gas-phase reaction Al(Me-amd)3 → Al(Me-amd)2 + Me-amd, Me-amd: N,N'-dimethylacetamidinato by PBE0-D3(BJ) → shortest Al–N bond distance to the departing ligand in the reactant 1.988 Å, largest Al-N separation between the centre and the leaving ligand in the reactant 1.991 Å, total Wiberg-Mayer bond order to the dissociating ligand 0.86, Σq_Bader over the atoms of the leaving ligand, reactant state -0.84 e, bond snapping energy (electronic, unrelaxed fragments) 495 kJ mol⁻¹